DFT results

| crystal | symmetry | method | result |
|---|---|---|---|
| CaAu6Ge2 | P6/mmm | r²SCAN | net magnetic moment 0.00 μB/atom |
| K2 O7 W2 | P2_1/c | HSE06 | calculated band gap 3.82 eV |
| Ca2 Nb3 O8 | C2/m | HSE06 | calculated least direct gap 1.37 eV |
| SrCu4Al2 | I4/mcm | r²SCAN | net magnetic moment 0.00 μB/atom |